{"formula": "vacuum-separated Hf₀.₅Zr₀.₅O₂ (1̄11) slab containing 6 cation layers and constructed from the monoclinic structure (space group P21/c)", "case": "Hf and Zr in alternate planes, bare, doped with 1 N for O and 1 F for O per 44 Å² cell, dopants in the outermost cation layer", "xc": "r2SCAN+rVV10", "remark": "not checked against measurements", "shortest N–F distance [Å]": 4.13, "avg. bond-vector change (far from dopants) [Å]": 0.00}